Simulation summary

We ran r²SCAN on a C-for-B substitution (CB) in yttrium hexaboride (No. 221) (1/24 substitution) and found that its D(E) averaged from about 0.4 eV below to about 0.4 eV above EF is 0.123 states/eV per atom.
When NbMo3Cu2Al6 (No. 156) is calculated with optB88-vdW, the D(E) averaged from about 0.4 eV below to about 0.4 eV above EF is 0.446 states/eV per atom.
We ran GGA-PBEsol on Cu substituting for Ni in MnPdNiAu (I-4m2) (1 in 8) and found that its D(E) averaged from about 0.4 eV below to about 0.4 eV above EF is 0.855 states/eV per atom, its near-EF spin polarization is 2.19 % and its maximum site-projected spin moment is 3.757 Bohr magnetons.
When a neutral vacancy on the Al sublattice (VAl) (next to 3 Co) in CoCuAl3 (No. 160) (35-atom supercell) is calculated with HSE03, the D(E) averaged from about 0.4 eV below to about 0.4 eV above EF is 0.333 states/eV per atom, the near-EF spin polarization is -8.16 %, the net spin magnetization integrated over the cell is 12.89 Bohr magnetons and the maximum site-projected spin moment is 1.888 Bohr magnetons.
We ran HISS on a Nb-for-Mo substitution (NbMo) in beta-molybdenum digermanide (No. 139) (1/9 substitution) and found that its D(E) averaged from about 0.4 eV below to about 0.4 eV above EF is 0.166 states/eV per atom.
We ran GGA-PBEsol on ordered CuTe0.5S0.5 (No. 4) and found that its D(E) averaged from about 0.4 eV below to about 0.4 eV above EF is 0.261 states/eV per atom.
When CuPtSb (No. 64) is calculated with HISS, the D(E) averaged from about 0.4 eV below to about 0.4 eV above EF is 0.288 states/eV per atom.
When V3CrSe8 (No. 166) is calculated with rVV10, the D(E) averaged from about 0.4 eV below to about 0.4 eV above EF is 0.638 states/eV per atom, the near-EF spin polarization is -17.74 %, the shear modulus (VRH average) is 19.01 GPa, the isotropic Young's modulus in the Voigt–Reuss–Hill (VRH) scheme is 48.19 GPa, the elastic stiffness constant C11 is 95.12 GPa and the elastic stiffness constant C12 is 11.68 GPa.
When a neutral Nb-on-Ta antisite (next to 8 Nb) in Ta3Nb2 (I4/mmm) (25-atom cell) is calculated with GGA-PBEsol, the D(E) averaged from about 0.4 eV below to about 0.4 eV above EF is 1.355 states/eV per atom.
When an Au-for-Cu substitution (AuCu) in T′-lanthanum cuprate (No. 139) (1/5 substitution) is calculated with r²SCAN, the D(E) averaged from about 0.4 eV below to about 0.4 eV above EF is 0.108 states/eV per atom.
We ran WC on a Nb-for-Co substitution (Nb_Co) in L12 VCo3 (x_Nb = 16.7%) and found that its D(E) averaged from about 0.4 eV below to about 0.4 eV above EF is 1.031 states/eV per atom.
When a Ta-for-Ir substitution (TaIr) in IrAl3 (No. 194) (x_Ta = 25%) is calculated with DFT-LDA, the D(E) averaged from about 0.4 eV below to about 0.4 eV above EF is 0.294 states/eV per atom.
When a Zr-for-Fe substitution (ZrFe) (next to 4 Fe and 4 Si) in D03 triiron silicide (1/24 substitution) is calculated with r2SCAN+rVV10, the D(E) averaged from about 0.4 eV below to about 0.4 eV above EF is 0.677 states/eV per atom, the near-EF spin polarization is -43.68 %, the net spin magnetization integrated over the cell is 51.32 Bohr magnetons and the maximum site-projected spin moment is 2.748 Bohr magnetons.
When neutral O at an interstitial site (O_i) in InGaNAs (No. 8) (32-atom supercell) is calculated with WC, the D(E) averaged from about 0.4 eV below to about 0.4 eV above EF is 0.125 states/eV per atom.
We ran OFR2 on Ga substituting for Sn (site 3 of 4) in MgLa2Sn9 (P4/mmm) (1 in 18) and found that its D(E) averaged from about 0.4 eV below to about 0.4 eV above EF is 0.503 states/eV per atom.
We ran HSE on NbWMn4 (No. 216) and found that its D(E) averaged from about 0.4 eV below to about 0.4 eV above EF is 0.606 states/eV per atom, its near-EF spin polarization is -11.14 % and its maximum site-projected spin moment is 2.674 Bohr magnetons.
When β-NbPt3 is calculated with HSE, the D(E) averaged from about 0.4 eV below to about 0.4 eV above EF is 0.323 states/eV per atom.
When Mg2Pt3Ga2 (No. 166) is calculated with HSE, the D(E) averaged from about 0.4 eV below to about 0.4 eV above EF is 0.197 states/eV per atom.
We ran GAM on Ag substituting for Au in MgScPtAu (F-43m) (1 in 16) and found that its D(E) averaged from about 0.4 eV below to about 0.4 eV above EF is 0.533 states/eV per atom.
We ran r²SCAN on neutral Pt on the Mo site (PtMo) in MoPt7 (No. 139) (40-atom supercell) and found that its D(E) averaged from about 0.4 eV below to about 0.4 eV above EF is 1.055 states/eV per atom.
We ran MN15-L on a neutral Ti vacancy in CrTiHfN3 (P3m1) (24-atom cell) (remark: not the ground state) and found that its D(E) averaged from about 0.4 eV below to about 0.4 eV above EF is 0.211 states/eV per atom, its near-EF spin polarization is 14.00 %, its net spin magnetization integrated over the cell is 11.04 Bohr magnetons and its maximum site-projected spin moment is 3.073 Bohr magnetons.
When a neutral Cu self-interstitial (Cu_i) in ScCu6O8 (No. 225) (60-atom supercell) is calculated with HISS, the D(E) averaged from about 0.4 eV below to about 0.4 eV above EF is 0.324 states/eV per atom.
We ran HSE on Ca3Zn8In3 (No. 12) and found that its D(E) averaged from about 0.4 eV below to about 0.4 eV above EF is 0.311 states/eV per atom.
When a neutral vacancy on the Hf sublattice (VHf) in Ca3Hf2ZrAs6 (No. 12) (36-atom supercell) is calculated with LAK, the D(E) averaged from about 0.4 eV below to about 0.4 eV above EF is 0.287 states/eV per atom.